Simulation summary

We ran transition-state theory on r2SCAN+rVV10 on the reaction [C4H9S]* + ZrCl4 → Cl* + [C4H9S]ZrCl3 at a full inhibitor layer of butanethiol (bound by BuSH + OH* → C4H9S* + H2O; 3.3 per nm²) on amorphous HfO2 with 6.7 OH/nm² (lateral cell area 1.19 nm², under 10 Pa of gas) (remark: not checked against measurements; in the adsorbed product the ligand only bridges to the surface; no saddle was found; one patch of a glass that a learned potential made; the products lie above the transition state; with estimated vibrations) and found that its common logarithm of the net per-site reaction rate in s⁻¹ at 150 °C, competition from other reactions ignored is -0.5, its common logarithm of the net per-site reaction rate in s⁻¹ at 250 °C, competition from other reactions ignored is 3.4 and its common logarithm of the net per-site reaction rate in s⁻¹ at 350 °C, competition from other reactions ignored is 3.9.
We ran transition-state theory on optB88-vdW//r2SCAN+rVV10 on the reaction Al(iBu)3 → Al(iBu)2* + iBu* (Al(iBu)3 = triisobutylaluminium) at a full inhibitor layer of (dimethylamino)trimethylsilane (bound by SiMe3(NMe2) → SiC5H14N* + ½ H2; 2.0 per nm²), less one molecule per cell, on clean W(110) (lateral cell area 1.48 nm², under 10 Pa of gas) (remark: not checked against measurements; from a constrained structure, not a true saddle; the product can fall back, so it assumes a further step that takes 1 s; with estimated vibrations) and found that its common logarithm of the net per-site reaction rate in s⁻¹ at 150 °C, competition from other reactions ignored is 0.3, its common logarithm of the net per-site reaction rate in s⁻¹ at 250 °C, competition from other reactions ignored is 0.3 and its common logarithm of the net per-site reaction rate in s⁻¹ at 350 °C, competition from other reactions ignored is -0.4.
We ran transition-state theory on optB88-vdW//r2SCAN+rVV10 on the reaction [C5H4N]* + Ru(chd)(CO)3 → [C5H4N]Ru(chd)(CO)2* + CO (Ru(chd)(CO)3 = tricarbonyl(1,3-cyclohexadiene)ruthenium) at a full inhibitor layer of pyridine (bound by pyridine → C5H4N* + ½ H2; 4.7 per nm²) on clean Cu(111) (lateral cell area 1.48 nm², under 10 Pa of gas) (remark: not checked against measurements; a surface atom is drawn up, over an unknown barrier; from a constrained structure, not a true saddle; the final products' energy is unknown; with estimated vibrations) and found that its common logarithm of the net per-site reaction rate in s⁻¹ at 150 °C, competition from other reactions ignored is -29.9, its common logarithm of the net per-site reaction rate in s⁻¹ at 250 °C, competition from other reactions ignored is -24.2 and its common logarithm of the net per-site reaction rate in s⁻¹ at 350 °C, competition from other reactions ignored is -20.3.
We ran transition-state theory on rev-vdW-DF2//r2SCAN+rVV10 on the reaction Ru(chd)(CO)3 → C9H7O3Ru* + H* (by C-H scission, on the surface's metal atoms; Ru(chd)(CO)3 = tricarbonyl(1,3-cyclohexadiene)ruthenium) at a full inhibitor layer of aniline (bound by aniline → C6H6N* + ½ H2; 4.5 per nm²) on clean TiN (100) facet (lateral cell area 1.78 nm², under 10 Pa of gas) (remark: not checked against measurements; from a constrained structure, not a true saddle; the final products' energy is unknown; with estimated vibrations) and found that its common logarithm of the net per-site reaction rate in s⁻¹ at 150 °C, competition from other reactions ignored is -55.9, its common logarithm of the net per-site reaction rate in s⁻¹ at 250 °C, competition from other reactions ignored is -45.6 and its common logarithm of the net per-site reaction rate in s⁻¹ at 350 °C, competition from other reactions ignored is -38.5.
When the reaction O-[C3H9Si]* + NiCp2 → O-Ni(C5H5)* + [C3H9Si]C5H5 (NiCp2 = bis(cyclopentadienyl)nickel) at a full inhibitor layer of (dimethylamino)trimethylsilane (bound by SiMe3(NMe2) + H* → SiC3H9* + C2H7N; 0.7 per nm²) on methyl-terminated amorphous SiO2 with residual OH (2.8 Si-CH3 and 1.4 OH per nm²), a model of SiOCH (lateral cell area 1.45 nm², under 10 Pa of gas) is calculated with transition-state theory on HSE06-D3(BJ)//r2SCAN+rVV10 (remark: not checked against measurements; an unconfirmed saddle; its electronic state is in doubt; one patch of a glass that a learned potential made; the separated products may be too high; the slab may have a lower form; with estimated vibrations), the common logarithm of the net per-site reaction rate in s⁻¹ at 150 °C, competition from other reactions ignored is -28.0, the common logarithm of the net per-site reaction rate in s⁻¹ at 250 °C, competition from other reactions ignored is -22.7 and the common logarithm of the net per-site reaction rate in s⁻¹ at 350 °C, competition from other reactions ignored is -19.0.